Calculated properties

PBE run on CaPbTi2O5S (space group Amm2) finished: mean Ca–neighbor distance (4 nearest neighbors) = 2.528 Å